First-principles data

formula	system	functional	remark	ΔE of reaction with adsorbates at infinite separation [eV]
transfer of hfac from adsorbed SiOC(CF3)(CHC(CF3)(O)) to the Ir(111) surface to leave an adsorbed Si atom	hfac: hexafluoroacetylacetonate	RPBE//rev-vdW-DF2	not checked against measurements	0.40
surface reaction COOH* → CO2* + H* on the Ni-terminated δ-Ni2Si(100) surface (axes b < a < c)	-	rev-vdW-DF2	not checked against measurements	0.06